{"formula": "Ru2Al3", "sg": "I4/mmm", "case": "Bi on Ru's site", "xc": "RPBE on r2SCAN geometries", "remark": "not checked against measurements", "solution energy of Bi relative to bulk Bi and bulk Ru [eV]": 4.25}
{"formula": "AlAs (F-43m) with C on 6.25% of the As sites (1.4×10²¹ cm⁻³)", "case": "periodic array of neutral dopants, at the undoped r2SCAN lattice, no spin-orbit coupling", "xc": "TASK on r2SCAN geometries", "remark": "not checked against measurements", "doping-induced shift of the lowest level of the split conduction band edge [eV]": -0.028, "spectral weight (split conduction band edge, lowest level) [%]": 66, "dopant-induced shift of the second-lowest CBM sublevel [eV]": 0.194, "spectral weight of the second-lowest level formed by splitting of the conduction band edge Ec [%]": 29}
{"formula": "β-Ga2O3", "case": "Se dopant on an O site, charge +3, spin 1/2, on the O site with 3 Ga at a mean 1.91 Å, about C1 symmetry, nucleus: O with 3 Ga at 1.81 to 1.94 Å, 2.98 Å from the atom with the most spin", "xc": "r2SCAN on HSE06 geometries", "remark": "this charge is never the stable one; in a test radical the isotropic part was over 25% off the all-electron value", "Fermi contact hyperfine coupling a_iso of ¹⁷O [MHz]": -10.9, "¹⁷O anisotropic HFCC A_aniso (A∥ = A_iso + 2A_aniso) [MHz]": -6.93}
{"formula": "CF4/fluorinated rutile-TiO2(110) (F_t 5.2 nm⁻², F_br 5.2 nm⁻²)", "case": "coverage 0.87 per nm², intact", "xc": "r2SCAN+rVV10", "remark": "not checked against measurements; depends on the slab's thickness; the surface is metastable, as it has a lower form", "adsorption energy (negative if bound) [eV]": -0.22}
{"formula": "In-Ga-Zn oxide (amorphous, 2:3:1 metal atomic ratio)", "case": "O atom (bonded to 2 In and 2 Ga; to 2 In and 1 Ga without the defect; 3.65 Å from the defect) at an O vacancy holding one H (charge -1; as H on metal; the missing O was bonded to 1 In, 2 Ga and 1 Zn; nearest metals In at 1.6 Å, Ga at 2.0 Å, Ga at 2.1 Å, Zn at 2.7 Å and Ga at 3.5 Å)", "xc": "LAK on r2SCAN geometries", "remark": "such values missed their lab check; a learned potential made the glass; it may ionize in a larger cell; metals trap two of the electrons, and in HSE06 such forms are almost never as stable as charge +1", "oxygen-17 quadrupolar coupling C_Q [MHz]": -2.65}
{"formula": "zircon-type ZrSiO4", "case": "Ta interstitial", "xc": "DFT-HSE06", "remark": "a lower state may be missing; spin-orbit coupling matters here, and is left out; less sure for a partly filled d or f shell; the carriers may be the host's own; a charge may not be stable; the host's gap may be too narrow; this method missed its lab check", "triple acceptor level (2-/3-) above Ev [eV]": 6.03, "triple acceptor level (2-/3-) below Ec [eV]": 0.43}
{"formula": "bixbyite In2O3", "sg": "Ia-3", "case": "pair made of a Mg dopant on an In site and a Ga dopant on an In site, charge 0, spin 1/2, on the In site with 6 O at a mean 2.18 Å and the In site with 6 O at a mean 2.19 Å, about C1 symmetry, nucleus: In with 6 O at 2.13 to 2.29 Å, 4.7 Å from the atom with the most spin", "xc": "r2SCAN on HSE06 geometries", "remark": "a lower, rearranged state exists; the isotropic part lacks core polarization", "A_iso(¹¹⁵In) [MHz]": -86.0, "anisotropic ¹¹⁵In hyperfine interaction constant b (A∥ = a + 2b) [MHz]": 3.41}
{"formula": "gaseous SeH(NHMe)", "case": "name: hydrido(methylamido)selenium", "xc": "G0W0@ωB97X-D3(BJ)//ωB97X-D3(BJ)", "electron binding energy of occupied level 1, numbered downward from the highest with degenerate levels taken together [eV]": 9.1, "electron binding energy of occupied level 2, numbered downward from the highest with degenerate levels taken together [eV]": 9.8, "electron binding energy of occupied level 3, numbered downward from the highest with degenerate levels taken together [eV]": 12.1, "electron binding energy of occupied level 4, numbered downward from the highest with degenerate levels taken together [eV]": 13.8, "electron binding energy of occupied level 5, numbered downward from the highest with degenerate levels taken together [eV]": 15.0, "electron binding energy of occupied level 6, numbered downward from the highest with degenerate levels taken together [eV]": 15.3}
{"formula": "fluorinated rutile SnO2(110) surface with F coverage of 9.3 nm⁻²", "case": "reaction Sn* + 4 F* + 4 Htfac(g) → Sn vacancy + Sn(tfac)4(g) + 4 HF(g) (tfac = trifluoroacetylacetonate) at a top Sn atom (originally bonded to 5 O and 1 F), 1.29 nm² cell", "xc": "HSE06-D3(BJ)//r2SCAN+rVV10", "remark": "r2SCAN+rVV10 missed its lab check on which materials etch; sensitive to the slab's thickness; the last uptake includes an O atom's return to its site", "total reaction energy per atom removed [eV]": 5.88}
{"formula": "bare GaN(10-10)", "case": "ordered monolayer of the thiol C7H8S (R-SH → RS* + H*, R = benzyl, H* on a surface anion)", "xc": "rev-vdW-DF2", "remark": "this kind of calculation missed its lab check", "most stable coverage by energy per molecule (among 2.43, 3.04 and 4.06) [molecules/nm²]": 2.43}
{"formula": "atomic O on CH3-precovered Ru(0001) (5.9 CH3/nm²)", "case": "1.02 nm² cell", "xc": "rev-vdW-DF2", "shortest O-Ru distance (adsorbate O, surface Ru) [Å]": 1.98}
{"formula": "amorphous InGaZnO4", "case": "H atom (neighbours In at 1.80 Å (which has 4 O), In at 2.30 Å (5 O); nearest O at 2.65 and 2.77 Å) at an O vacancy holding one H (charge 0; as H on metal; the missing O was bonded to 3 In; nearest metals In at 2.0 Å, In at 2.2 Å, In at 2.3 Å, Zn at 3.1 Å and In at 3.1 Å)", "xc": "LAK on r2SCAN geometries", "remark": "not checked against measurements; a learned potential made the glass; the structure isn't a minimum in HSE06; it may ionize in a larger cell; this form is never the stable one in HSE06", "¹H a_iso [MHz]": 80.4, "principal hyperfine parameter Aii of ¹H (smallest in magnitude) [MHz]": 77.6, "middle eigenvalue of the ¹H hyperfine matrix (ordered by magnitude) [MHz]": 77.9, "¹H hyperfine interaction along the principal axis of strongest coupling [MHz]": 85.6}
{"formula": "cubic ZnS", "case": "pair made of the H interstitial and an Ag dopant on a Zn site, charge 0, C3v symmetry, local vibrational mode: the highest of 4, mainly a stretch of S-H", "xc": "DFT-r2SCAN", "1D anharmonic fundamental frequency along this mode [cm⁻¹]": 2189, "anharmonic v = 0 → 2 transition wavenumber [cm⁻¹]": 4268, "anharmonically corrected fundamental band position after H-to-D exchange [cm⁻¹]": 1597, "frequency ratio r = ω_H/ωD including anharmonicity": 1.370, "relative anharmonic shift from the harmonic wavenumber [%]": -6.3}
{"formula": "(0001) surface of β-Si3N4 bearing 6.0 NH2 and 6.0 NH per square nanometer", "case": "band of the twist of CH2 bonded to C and N (mixed with the rock of CH3 bonded to C; one mode per cell) at the reacting site after the step N-Hf(NH2)(NEtMe)2* + NH3 → N-Hf(NH2)2(NEtMe)* + HNEtMe (earlier: Hf(NEtMe)4 binds at N-H and loses NEtMe as HNEtMe, then NH3 replaces the grafted group's NEtMe with NH2, releasing HNEtMe), 1.5 nm² cell", "xc": "r2SCAN+rVV10", "remark": "not checked against measurements; the product may have lower forms", "absolute IR intensity A per cell (E-field perpendicular to the surface) [km/mol]": 0.0}
{"formula": "interstitial boron just below the silicon-terminated (021) surface of ZrSi2", "case": "axes c < a < b, 1.6 B atoms/nm², most stable site up to 2.58 Å deep", "xc": "rev-vdW-DF2", "remark": "this method missed its lab check on pure metals; metastable, as a structure with a displaced host atom lies lower", "incorporation energy of B with μ_B = E(BH3) − 3/2 E(H2) (gas-phase molecules, negative when exothermic) [eV]": 0.13, "relative energy (on-surface boron taken as zero) [eV]": 0.90}
{"formula": "zinc-blende AlAs", "sg": "F-43m", "case": "pair made of the H interstitial and a vacancy on the As sublattice, charge 0, C2v symmetry, local vibrational mode: the 7th highest of 7, mostly of atoms other than the defect's H, in a phonon gap", "xc": "DFT-r2SCAN", "remark": "its lab check passed, but had no case like this; the cell may be too small; may depend on the cell's size and k-points", "ν_harm [cm⁻¹]": 226}
{"formula": "interstitial H in amorphous In-Mg-O with an In/Mg atomic ratio of 5/1", "case": "145-atom sample no. 2, Fermi level at the conduction band minimum, against ½H2", "xc": "HSE06 (relaxed in HSE06)", "remark": "a learned potential made the glass; the activation energy is too high, to judge by measurements on In-Ga-Zn oxides", "formation plus migration energy for long-range diffusion, from the lowest-energy site, charge state +1 [eV]": -0.01}
{"formula": "O vacancy near the SiO2/polar-Al0.25Ga0.75N interfaces", "case": "1.4 Å into the amorphous SiO2 from interface 1, the metal face, (0001), of Al0.25Ga0.75N against SiO2, at a site bonded to 1 Ga + 2 Si", "xc": "DFT-HSE06", "remark": "one site in one model; includes a wider rearrangement of the stack; not converged with the cell's size; this method missed its lab check", "spacing of the (q/q−1) and (q+1/q) charge transition levels, U_eff = ε(q/q−1) − ε(q+1/q), at q = -1 [eV]": -0.82}
{"formula": "[As(C2O4)(OH)2]- in aqueous media", "case": "seesaw, singlet, ligand bound by 2 carboxyl O; ligand, in any protonation state: oxalate", "xc": "ωB97M-V/SMD//B3LYP-D4 with no outer waters", "partial charge on As from IAO population analysis [e]": 1.39, "q_IAO(ox) [e]": -1.49, "average intrinsic atomic orbital (IAO) charge per OH ligand [e]": -0.45, "most positive H atomic charge (IAO) [e]": 0.407}
{"formula": "Al2MgO4 spinel", "case": "P dopant on a Mg site", "xc": "r2SCAN with HSE06 band edges", "ZPL position for hole capture by a center of charge 0 [eV]": 5.10, "E_rel (h⁺ capture at q = 0) [eV]": 2.27, "mean phonon energy ħω for hole capture at q = 0 [meV]": 51, "HR factor S, lower limit (h⁺ capture, charge state 0)": 44.6, "classical nonradiative hole-trapping barrier (defect charge 0 before capture) [eV]": 0.88, "free-to-bound emission linewidth at 300 K (hole capture in charge state 0) [eV]": 0.92}
{"formula": "unpassivated (10-10) face of wurtzite ZnO", "case": "ordered monolayer of the alcohol C8H18O (R-OH → RO* + H*, R = octyl, H* on a surface anion), 2.98 molecules per nm², 1 per cell", "xc": "optB88-vdW on rev-vdW-DF2 geometries", "remark": "this kind of calculation missed its lab check; such changes were mostly too negative", "WF shift vs. uncoated substrate (flat-band vacuum-level step) [eV]": -0.74}
{"formula": "α-cristobalite SiO2(101) surface with 4.9 single silanol groups per nm²", "case": "band of the symmetric C-H stretch of CH3 bonded to C (one mode per cell) at the reacting site after the step O-H* + SiMe3(OEt) → O-SiMe2(OEt)* + CH4, 1.6 nm² cell", "xc": "rev-vdW-DF2", "remark": "such values missed their lab check in r2SCAN+rVV10; the product may have lower forms", "ν̃_harm [cm⁻¹]": 2950}
{"formula": "hydroxylated monoclinic HfO2 (-111) facet with 2.3 terminal OH and 2.3 μ-OH groups per nm²", "case": "O atom (in C3H8AlO2; bonded to C and Al, and to Hf of the surface) of the adsorbed product of the step O-AlMe(OiPr)* + H2O → O-Al(OH)(OiPr)* + CH4 (earlier: AlMe2(OiPr) monomer binds at O-H and loses Me as CH4), coverage 0.76 per nm²", "xc": "r2SCAN+rVV10", "remark": "the product may have lower forms", "O-C bond distance [Å]": 1.44, "O-Al bond distance [Å]": 1.79, "interatomic distance of the O-Hf bond (adsorbate to substrate) [Å]": 2.26, "z coordinate relative to the highest non-hydrogen atom of the slab without adsorbate [Å]": 0.7}
{"formula": "Li and Si co-doped wurtzite GaN (4.17% and 8.33% of cation sites, respectively)", "case": "stress-free, one quasi-random Ga42Si4Li2N48 cell, uniform polarization reversal through the layered hexagonal structure", "xc": "HSE06 on r2SCAN+rVV10 geometries", "calculated electronic band gap (at the transition state) [eV]": 2.7}
{"formula": "interstitial O near the interface of Al2SiO5 on GaN(0001)", "case": "0.4 Å into the amorphous Al2SiO5 from interface 2, the N face, (000-1), of GaN against Al2SiO5, bonded to 1 H + 1 N at charge 0, bonded to 2 Al at charge -2", "xc": "DFT-HSE06", "remark": "one site in one model; includes a wider rearrangement of the stack; the defect moves or rebonds away from this site; this method missed its lab check", "spacing of the (q/q−1) and (q+1/q) charge transition levels, U_eff = ε(q/q−1) − ε(q+1/q), at q = -1 [eV]": -0.29}
{"formula": "BN", "sg": "F-43m", "case": "Mn dopant on a B site, charge 0, spin 2, about D2d symmetry, nucleus: B with 4 N at 1.50 to 1.58 Å, 2.63 Å from the atom with the most spin, mean of 4 alike", "xc": "DFT-HSE06", "remark": "the ground state is unsure; in a test radical the isotropic part was over 25% off the all-electron value", "A(¹¹B) principal value (smallest in magnitude) [MHz]": 1.00, "intermediate-magnitude principal value of the ¹¹B hyperfine tensor [MHz]": 1.29, "largest-magnitude principal value of A(¹¹B) [MHz]": 4.92, "core-polarization contribution to the ¹¹B isotropic hyperfine coupling constant [MHz]": -0.05}
{"formula": "the reaction RuO4* → RuO3* + O* on Ru/Si-terminated CsCl-type RuSi(110) precovered with 16.5 Ru per nm²", "case": "0.97 nm² cell", "xc": "harmonic transition-state theory on r2SCAN+rVV10//rev-vdW-DF2", "remark": "the same calculation in rev-vdW-DF2 missed its lab check on clean surfaces' barriers; the surface itself rearranges; the program warned about an electronic state; may be too fast, as any rise to the separated fragments isn't counted", "log10 of the reaction probability per gas-surface collision at 300 °C": 0.0}
{"formula": "Cl ingress at the Si-terminated (10-12) face of TaSi2", "case": "1.0 Cl atoms/nm², from its most stable site on the surface to that up to 2.15 Å deep", "xc": "BEEF-vdW + harmonic transition-state theory on rescaled rev-vdW-DF2 geometries and vibrations", "remark": "not checked against measurements; a host atom moved far off its site; the saddle leads to a state with a displaced host atom", "log10 of the rate coefficient in 1/s at 200 °C": -63.0, "log10 of the rate coefficient in 1/s at 300 °C": -49.8, "log10 of the rate coefficient in 1/s at 400 °C": -40.6}
{"formula": "non-crystalline Ga-Zn oxide of metal composition Ga:Zn = 5:1", "case": "Ga atom (neighbours O at 1.84, 1.87, 1.92, 1.97 and 2.06 Å; nearest metal Ga at 2.76 Å; 4.27 Å from the defect) at interstitial H (charge 0; as unbonded H; nearest metals Zn at 2.4 Å, Ga at 2.6 Å, Ga at 2.7 Å, Ga at 2.7 Å and Ga at 2.8 Å)", "xc": "HSE06 on r2SCAN geometries", "remark": "a learned potential made the glass; this form is never the stable one in HSE06", "s-orbital spin population in the atom's PAW sphere [electrons]": 0.001, "spin-up minus spin-down p occupancy of the atom's PAW sphere [electrons]": 0.002, "l = 2 spin population in the atom's PAW augmentation sphere [electrons]": 0.001}
{"formula": "(111) face of bare aluminum", "case": "ordered monolayer of the thiol C6HF5S (R-SH → RS* + ½ H2, R = pentafluorophenyl)", "xc": "rev-vdW-DF2", "remark": "this kind of calculation missed its lab check", "most stable coverage by energy per molecule (among 2.9, 3.63 and 4.15) [molecules/nm²]": 2.90}
{"formula": "antiparallel bilayer of CdI2-type ZnBr2 on ZrSe2 in AbC CbA stacking", "case": "sites lettered from the bottom, anions in capitals, strained to a common lattice", "xc": "HSE06-D3(BJ) on r2SCAN+rVV10 geometries", "remark": "not checked against measurements", "potential step ΔV (upper minus lower vacuum) [mV]": 81.0}
{"formula": "non-crystalline In-Zn oxide of metal composition In:Zn = 5:1", "case": "Zn atom (bonded to 5 O; to 4 O without the defect; 2.53 Å from the defect) at interstitial H (charge -1; as a hydroxyl; nearest metals Zn at 2.5 Å, In at 2.6 Å, In at 2.6 Å, In at 2.7 Å and In at 3.1 Å)", "xc": "HSE06 on r2SCAN geometries", "remark": "such values missed their lab check; a learned potential made the glass; it may ionize in a larger cell; metals trap two of the electrons, and in HSE06 such forms are almost never as stable as charge +1; includes a lasting rearrangement of the glass", "⁶⁷Zn quadrupolar coupling constant C_Q [MHz]": 8.1}